Compound & Case & Functional & Remark & Energy of the final state with respect to the neutral passivated site alone and a free NH$_3$ molecule [eV] \\
\hline
three-coordinated Si defect (2 × Si, 1 × O neighbors) near the interface of Si(001) with a SiO$_2$/HfO$_2$ stack, SiO$_2$ next to the Si & 0.5 Å into the Si from interface 4, the lower (001) face of Si against SiO2, total charge 0, reaction: Si-H + NH3 → Si-NH2 + H2 & HISS & one path at one site in one model; the products have a lower arrangement; not checked against measurements & 0.27 \\
a Si dangling bond (backed by two Ge and one O) near the interface of HfO2/SiO2 on Si0.75Ge0.25(001) strained to Si & 0.4 Å into the Si0.75Ge0.25 from interface 4, the lower (001) face of Si0.75Ge0.25 against SiO2, total charge 0, reaction: Si-H + NH3 → Si-NH2 + H2 & HSE06 & one path at one site in one model; the products have a lower arrangement; not checked against measurements & 0.10 \\